{"compound": "cubic Y₂O₃", "system": "Bi on the Y site, charge +2, on the Y site with 6 O at 2.28 Å, atom: Bi with 6 O at 2.14 Å, part of the defect", "method": "r2SCAN ΔSCF", "remark": "such values missed their lab check, which had only other elements; the frozen core may make Bi's shifts too large; less sure, as charge may have moved towards the hole", "Bi 4f core-level shift with respect to Bi_Y in the 0 charge state [eV]": 1.17, "final-state contribution to the Bi 4f core-level shift relative to Bi on the Y site in charge state 0 [eV]": -0.12}